When In0.9375Al0.0625Sb/InAs0.25Sb0.75 on In0.9375Al0.0625Sb(001) is calculated with HSE06 + spin-orbit coupling (remark: a layer has next to no gap), the electron barrier from the first layer into the second is -0.365 eV, the hole barrier from the first layer into the second is 0.012 eV, the computed first layer's gap is 0.193 eV and the computed second layer's gap is -0.159 eV.
We ran HSE06 + spin-orbit coupling on an In$_{0.5}$Al$_{0.5}$As$_{0.75}$Sb$_{0.25}$/In$_{0.625}$Al$_{0.375}$As$_{0.75}$Sb$_{0.25}$ heterostructure, (001) orientation, at the in-plane lattice constant of InAs$_{0.4375}$P$_{0.5625}$ and found that its electron barrier from the first layer into the second is -0.166 eV, its hole barrier from the first layer into the second is -0.142 eV, its computed first layer's gap is 1.097 eV and its computed second layer's gap is 0.789 eV.
We ran HSE06 + spin-orbit coupling on a GaSb/In$_{0.625}$Al$_{0.375}$As$_{0.5}$Sb$_{0.5}$ heterostructure, (001) orientation, at the in-plane lattice constant of InAs and found that its electron barrier from the first layer into the second is -0.225 eV, its hole barrier from the first layer into the second is 0.402 eV, its computed first layer's gap is 0.610 eV and its computed second layer's gap is 0.787 eV.
When an InAsSb (Sb fraction 0.0625)/In$_{0.75}$Al$_{0.25}$As$_{0.875}$Sb$_{0.125}$ heterostructure, (110) orientation, at the in-plane lattice constant of InAs$_{0.9375}$Sb$_{0.0625}$ is calculated with HSE06 + spin-orbit coupling, the electron barrier from the first layer into the second is 0.256 eV, the hole barrier from the first layer into the second is -0.004 eV, the computed first layer's gap is 0.207 eV and the computed second layer's gap is 0.459 eV.